CaCuNpSe3 (Cmcm) by r2SCAN meta-GGA -> electron effective mass m<sub>e</sub>* along the a direction 0.34 m0, electron m* (∥ c) 1.1 m0, electron effective mass along b 1.4 m0
monoclinic Tl<sub>2</sub>SrPu<sub>3</sub>O<sub>12</sub> (C2/m) by r²SCAN shifted to the HSE06 gap -> principal index of refraction at λ = 589 nm with vibration direction 26° from c 2.37, refractive index along the b axis at 589 nm 2.43, index of refraction at 54° to the a-axis for a wavelength of 589 nm 2.52
monoclinic La<sub>2</sub>Ga<sub>3</sub>Ge<sub>2</sub> (C2/m) by r2SCAN meta-GGA -> occupation n_4p per Ga atom 2.0, DOS-weighted average of E − E<sub>F</sub> over occupied Ga 4p states -3.69 eV, occupation n_4s per Ge atom 1.3, DOS-weighted average of E − E<sub>F</sub> over occupied Ge 4s states -8.51 eV, occupation n_4p per Ge atom 2.7, DOS-weighted average of E − E<sub>F</sub> over occupied Ge 4p states -2.74 eV
orthorhombic PtZnSi (Pnma) by r2SCAN meta-GGA -> average Pt Bader charge -1.52 e, average Zn Bader charge 0.48 e, average Si Bader charge 1.04 e
monoclinic MgMnV<sub>4</sub>O<sub>12</sub> (C2) by HSE06 hybrid DFT -> computed band-gap energy 2.93 eV
monoclinic TaNi<sub>2</sub>TeSe<sub>2</sub> (P2<sub>1</sub>/m) by r²SCAN+rVV10 -> Fermi-level density of states g(E<sub>F</sub>) in the presence of SOC 0.44 per eV per atom
hexagonal Y<sub>5</sub>Sb<sub>3</sub>F (P6<sub>3</sub>/mcm) by r2SCAN meta-GGA -> NN Y–F separation 2.78 Å, NN Y–Sb separation 3.05 Å, nearest-neighbour spacing d(Y–Y) 3.14 Å
CsRbAuAs (Ama2) by r²SCAN+rVV10 -> electron DOS effective mass 1.0 m0, 300 K effective density of conduction-band states N<sub>C</sub> 2.7e+19 per cm³, ΔE to next CB 0.30 eV, m<sub>h</sub>* 2.0 m0, hole DOS effective mass 2.0 m0, N<sub>v</sub> at room temperature 7.1e+19 per cm³
orthorhombic Sc<sub>2</sub>TaRu<sub>3</sub> (Cmmm) by r2SCAN meta-GGA -> real part of the dielectric constant at a wavelength of 633 nm 8.3, optical dielectric constant (imaginary part, 633 nm) 25
tetragonal CsK<sub>2</sub>Ag<sub>2</sub>Cl<sub>7</sub> (I4/mmm) by r²SCAN+rVV10 -> average Cs Bader charge 0.87 e, average K Bader charge 0.88 e, average Ag Bader charge 0.83 e, average Cl Bader charge -0.61 e
tetragonal Hf<sub>2</sub>CuAl (P4/mmm) by r2SCAN meta-GGA -> Drude plasma energy ħΩ_p 4.18 eV, rms Fermi velocity ⟨v_F²⟩^(1/2) 4.28 ×10⁵ m/s, electrical resistivity times electron MFP 13.1 ×10⁻¹⁶ Ω m², smallest principal plasma frequency 3.48 eV, maximum plasma frequency 4.49 eV, ρ<sub>0λ</sub> along the best axis 10.7 ×10⁻¹⁶ Ω m²
LiAgBr3 (Cc) by r²SCAN+rVV10 -> NN Ag–Br separation 2.59 Å, NN Li–Br separation 2.65 Å
orthorhombic Ce<sub>2</sub>S<sub>3</sub>F (Ibam) by r2SCAN meta-GGA -> occupation n_2p per F atom 5.5, DOS-weighted average of E − E<sub>F</sub> over occupied F 2p states -5.19 eV
tetragonal Pb<sub>8</sub>Te (I4/mmm) by r2SCAN meta-GGA -> N_6s(E<sub>F</sub>) of Pb in states/(eV·Pb atom) 0.054, N_6p(E<sub>F</sub>) of Pb in states/(eV·Pb atom) 0.44, N_5s(E<sub>F</sub>) of Te in states/(eV·Te atom) 0.040, N_5p(E<sub>F</sub>) of Te in states/(eV·Te atom) 0.63
orthorhombic TiTa<sub>5</sub>Mn<sub>6</sub> (Cmmm) by r2SCAN meta-GGA -> abs. cross section per particle volume (small sphere in water, 400–700 nm) 6.6 μm²/μm³, abs. cross section per particle volume (small sphere in water, 700–1350 nm) 2.6 μm²/μm³
hexagonal Zr<sub>6</sub>InSn (P-6m2) by r2SCAN meta-GGA -> free-carrier plasma energy without interband screening 2.59 eV, lowest bare plasma energy over all polarisations 2.03 eV, lowest plasmon frequency 16.49 eV, solar-weighted absorptance of an optically thick sample 40 %, visible light transmittance of a 10 nm film 22 %, spectral width of the indefinite-permittivity range 0.00 eV
orthorhombic V<sub>6</sub>MoGe (Cmmm) by r2SCAN meta-GGA -> 44 component of the elastic stiffness tensor in Voigt notation 77.4 GPa, 55 component of the elastic stiffness tensor in Voigt notation 64.7 GPa, 66 component of the elastic stiffness tensor in Voigt notation 75.2 GPa
Na2BaCd2Sn2 (R-3m) by r2SCAN meta-GGA -> Drude plasma energy ħΩ_p 1.64 eV, rms Fermi velocity ⟨v_F²⟩^(1/2) 5.13 ×10⁵ m/s, electrical resistivity times electron MFP 101 ×10⁻¹⁶ Ω m², smallest principal plasma frequency 1.26 eV, maximum plasma frequency 1.80 eV, ρ<sub>0λ</sub> along the best axis 88.1 ×10⁻¹⁶ Ω m²
hexagonal Yb<sub>2</sub>Sn (P6<sub>3</sub>/mmc) by r2SCAN meta-GGA -> EFG tensor eigenvalue V<sub>zz</sub> for Sn 2.20 ×10²¹ V/m², (V<sub>xx</sub> − V<sub>yy</sub>)/V<sub>zz</sub> at the Sn site 0.00
monoclinic BaCdP (C2/m) by r²SCAN+rVV10 -> hole effective mass at 5° from the a* axis 1.0 m0, b-axis hole effective mass 1.5 m0, hole effective mass at 5° from the c axis 2.8 m0
monoclinic Lu<sub>2</sub>ZnO<sub>4</sub> (C2/m) by r2SCAN meta-GGA -> EFG tensor eigenvalue V<sub>zz</sub> for Zn -15.0 ×10²¹ V/m², (V<sub>xx</sub> − V<sub>yy</sub>)/V<sub>zz</sub> at the Zn site 0.08, Zn NQCC (absolute value) 44.2 MHz, highest Zn NQR frequency 13.2 MHz
orthorhombic VMoAl (Cmcm) by r2SCAN meta-GGA -> Drude plasma energy ħΩ_p 4.63 eV, rms Fermi velocity ⟨v_F²⟩^(1/2) 5.29 ×10⁵ m/s, electrical resistivity times electron MFP 12.6 ×10⁻¹⁶ Ω m², smallest principal plasma frequency 3.73 eV, maximum plasma frequency 5.84 eV, ρ<sub>0λ</sub> along the best axis 8.37 ×10⁻¹⁶ Ω m²
cubic CaMgAg<sub>4</sub> (F-43m) by r2SCAN meta-GGA -> heat of formation -0.20 eV per atom
SrThV2O8 (I-4m2) by r2SCAN meta-GGA -> EFG tensor eigenvalue V<sub>zz</sub> for Sr 2.53 ×10²¹ V/m², (V<sub>xx</sub> − V<sub>yy</sub>)/V<sub>zz</sub> at the Sr site 0.00, Sr NQCC (absolute value) 18.7 MHz, highest Sr NQR frequency 3.11 MHz, EFG tensor eigenvalue V<sub>zz</sub> for Th -7.48 ×10²¹ V/m², (V<sub>xx</sub> − V<sub>yy</sub>)/V<sub>zz</sub> at the Th site 0.00
Sr2RuH6 (Fm-3m) by r2SCAN meta-GGA -> elastic shear modulus 34.7 GPa, modulus of elasticity in tension 85.3 GPa, Poisson ratio (ν) 0.23, volumetric mass density 4.29 g cm⁻³, B 52.5 GPa, universal anisotropy index A^U 0.14 [experimental value: density = 4.25 g/cm³ (fluorite-type metal lattice)]
orthorhombic LiEu<sub>2</sub>Ge<sub>3</sub> (Pnnm) by r2SCAN meta-GGA -> real part of the dielectric constant at a wavelength of 633 nm 8.8, optical dielectric constant (imaginary part, 633 nm) 12
monoclinic NaBaMoN<sub>3</sub> (C2/c) by r2SCAN meta-GGA -> heat of formation -0.78 eV per atom
MnOF3 (C2/c) by r²SCAN+U+rVV10 -> average Mn Bader charge 2.01 e, average O Bader charge 0.01 e, average F Bader charge -0.67 e
YInSn (Cmcm) by r2SCAN meta-GGA (remark: metallic, and in good metals electrons carry most of the heat) -> B/G 1.75, v<sub>l</sub> 3.95 km s⁻¹, shear sound velocity 2.25 km s⁻¹, Debye sound velocity v<sub>D</sub> 2.50 km s⁻¹, characteristic Debye temperature Θ 251 K, amorphous limit of the lattice thermal conductivity 0.54 W/m·K
monoclinic La<sub>2</sub>FeAl (Cm) by r2SCAN meta-GGA -> magnetic moment per atom 0.33 Bohr magnetons per atom
ScPtAlSi (C2/m) by r2SCAN meta-GGA -> abs. cross section per particle volume (small sphere in water, 400–700 nm) 13 μm²/μm³, abs. cross section per particle volume (small sphere in water, 700–1350 nm) 4.0 μm²/μm³
orthorhombic Sc<sub>2</sub>Zn<sub>3</sub> (Cmcm) by r2SCAN meta-GGA -> heat of formation -0.37 eV per atom